DFT results

1. AsFe₃GaTa₂ [R3m], (011̄2)-oriented surface, spin-paired calculation: r²SCAN (remark: may be polar) surface energy σ 2.65 J/m^2
2. Ca₂Cu₁₉Li₈ [P3̄m1]: r2SCAN+rVV10 volume 14.3 Å³/atom